Simulation summary

According to transition-state theory on rev-vdW-DF2//r²SCAN+rVV10, the reaction Mo(cht)(CO)2* + H2 → MoH(CO)2(cht·H)* on amorphous HfO2 with 6.7 OH per nm², carrying the product of Mo(cht)(CO)3 → Mo(cht)(CO)2* + CO (1.19 nm² cell, gas at 10 Pa) (remark: not checked against measurements; a barrierless path may exist; a lower path may exist; one patch of a glass that a learned potential made; the precursor's own reaction is doubtful; the product can fall back, so it assumes a further step that takes 1 s; the reference surface relaxed to a lower form; the saddle may be that of another motion; the surface rearranged as it relaxed) has a log10 of the site-normalized net reaction rate in s⁻¹ at 150 °C, with competing channels neglected of -15.7, a log10 of the site-normalized net reaction rate in s⁻¹ at 250 °C, with competing channels neglected of -14.6, a log10 of the site-normalized net reaction rate in s⁻¹ at 350 °C, with competing channels neglected of -14.0 and a log10 of the site-normalized net reaction rate in s⁻¹ at 450 °C, with competing channels neglected of -13.6.

At the r²SCAN+rVV10 level, the reaction O-H* + MoCl5 → O-MoCl4* + HCl at a full inhibitor layer of benzoic acid (bound by PhCOOH + OH* → C7H5O2* + H2O; 3.4 per nm²) on amorphous SiO₂ surface bearing 4.1 OH groups per nm² (1.45 nm² supercell) (remark: one patch of a glass that a learned potential made; the slab has a lower form) shows an interatomic distance between the reacting hydrogen and chlorine atoms at the transition state of 1.63 Å, an interatomic distance between the reacting molybdenum and oxygen atoms at the transition state of 2.22 Å, an interatomic distance between the reacting oxygen and hydrogen atoms at the transition state of 1.11 Å and an interatomic distance between the reacting molybdenum and chlorine atoms at the transition state of 3.26 Å.